Calculated properties

(100) face of silicon, 2×1 reconstructed and covered with one hydrogen per dimer atom, after 0.8 hydrogen atoms per square nanometer are swapped for chlorine, recoil ejection of SiCl from the surface, single 9.692 eV recoil event, entire SiCl fragment knocked perpendicularly away from the surface, initially held by 3 Si–Si bonds with its Si atom 1.94 Å lower than the highest atom, lateral cell area 1.18 nm², 0 K
functional: r2SCAN molecular dynamics
restoring force on SiCl at 9.64 fs: 3.42 eV/Å
restoring force on SiCl at 20.01 fs: 4.57 eV/Å
restoring force on SiCl at 33.35 fs: 3.73 eV/Å
restoring force on SiCl at 48.57 fs: 2.20 eV/Å
restoring force on SiCl at 66.17 fs: 1.55 eV/Å
restoring force on SiCl at 88.17 fs: 1.29 eV/Å